crystal & symmetry & system & theory & remark & highest zone-center phonon [cm⁻¹] \\
\hline
NbMo$_2$ & Fmmm, #69 & - & GGA-PBE & without LO-TO splitting & 230 \\
Al4Te2SeS & P3m1 & -3% biaxial strain in the (0001) plane & PBE+D3(BJ) & without LO-TO splitting & 465 \\